Computed values

Formula & Symmetry & Case & Functional & Substitution energy [eV] \\
\hline
monoclinic zirconia & - & molybdenum on the zirconium site (Mo$_{\mathrm{Zr}}$), substitution level 1/8 & r2SCAN meta-GGA & 5.7 \\
Ca2Ag6Zn & P-3m1 & Ni substituting for Ag, 1 in 18 & r2SCAN meta-GGA & 0.6 \\